Crystal & System & Theory & Remark & dE_f/dε for biaxial strain in the (001) plane, tension positive, q = 0 [meV/%] & Strain derivative of the defect formation energy for uniaxial stress along [100] (tensile strain positive), charge state 0, minimum over defect orientations [meV/%] & Strain derivative of the defect formation energy for uniaxial stress along [100] (tensile strain positive), charge state 0, maximum over defect orientations [meV/%] \\
\hline
sapphire (Al2O3) & Ga_{Al}-C_{O}, in its lowest form at each charge & HSE06 & the supercell may bias an open shell's anisotropy; not checked against measurements & -173 & -79 & -41 \\